Simulation summary

Calculations on Ir migration by the vacancy mechanism in Ag (Fm-3m) (on Ag's site, paired with a vacancy of Ag) with r2SCAN meta-GGA (remark: not checked against measurements) yield a migration energy for three-dimensional diffusion of 1.49 eV, a highest transition-state energy among the impurity hops, referenced to the ground-state impurity–vacancy complex of 1.49 eV and a solute–vacancy binding energy (positive = attractive) of 0.04 eV.